Computed values

Compound & Symmetry & Functional & Formation energy per atom [eV atom⁻¹] \\
\hline
monoclinic As1 Ga1 In2 P2 & Cm & r²SCAN+D3(BJ)-ATM & -0.4 \\